bixbyite In2O3 [Ia-3], Cu on In's site, on the In site with 6 O neighbours at a mean 2.18 Å, net spin 3 μB at charge +1 and 2 μB at charge 0 / HISS (remark: the spin is unsure; the host itself traps this carrier about as well; this method missed its lab check) / charge-state transition level (+/0) referenced to the VBM 0.80 eV / donor ionization energy (+/0) 2.75 eV
tetragonal O$_3$PbTi [P4mm], substitutional Ru on the Pb site (RuPb) / DD-RSH-CAM (remark: less sure for a partly filled d or f shell) / charge-state transition level (−/2−) referenced to the VBM 2.88 eV / charge-state transition level (−/2−) under the CBM 1.00 eV
α-quartz O$_2$Si, substitutional Sb on the Si site (SbSi), lowest formation energy configuration for each q / DD-r2SCAN (remark: not checked against measurements) / acceptor ionization energy (0/−) 5.93 eV / linear pressure coefficient of ε(0/-1) − E$_{VBM}$ 97 meV/GPa / pressure coefficient of the depth of the (0/-1) charge transition level below the conduction band edge 32 meV/GPa
tetragonal GeSi$_3$ [P$\bar{4}$m2], substitutional Au on the Ge site (AuGe), alloy with ordered site occupancies / G0W0@r2SCAN + r2SCAN relaxation energies (remark: spin-orbit coupling matters here, and is left out; less sure for a partly filled d or f shell; not converged with the cell's size; not checked against measurements) / charge-state transition level (+/0) referenced to the VBM 0.30 eV / acceptor ionization energy (0/−) 0.64 eV